Computed values

[LDA] InSbNAs in P3m1, no. 156: heat of formation = 0.24 eV/atom
[SevenNet-0+D3(BJ) (machine-learned potential)] Hf3ZrO8 in P-42m: heat of formation = -3.56 eV/atom
[PBE+D2] alpha-quartz SiO2 in P3_221, no. 154 (remark: doubtful: it includes the strain energy of another functional's geometry): heat of formation = -2.82 eV/atom; vs experiment: formation enthalpy -910.4 kJ/mol (α-quartz, single crystal, 298 K)
[PBE] TiTaW2Mo4 in R-3m (remark: doubtful: it includes the strain energy of another functional's geometry): heat of formation = -0.12 eV/atom
[PET-OMat-S (machine-learned potential)] GaAl2N2As in P3m1: heat of formation = -0.48 eV/atom
[LDA] ordered GaP0.2Sb0.8 in P4/mmm, no. 123: heat of formation = 0.16 eV/atom
[rSCAN] PtPdAu2 in P2/m, no. 10 (remark: doubtful: it includes the strain energy of another functional's geometry): heat of formation = -0.02 eV/atom
[PBE+U] NaFe5F12 in Cmmm: heat of formation = -2.64 eV/atom
[SevenNet-l3i5 (machine-learned potential)] Ba3Ti2ZrO9 in Amm2, no. 38: heat of formation = -3.13 eV/atom
[PBE] Li4Au2AlPb in R3m, no. 160: heat of formation = -0.47 eV/atom
[PBEsol] HfNb3Al2C2 in P3m1, no. 156 (remark: doubtful: it includes the strain energy of another functional's geometry): heat of formation = -0.63 eV/atom
[PBE] Mo3Sb2 in R-3m, no. 166: heat of formation = 0.13 eV/atom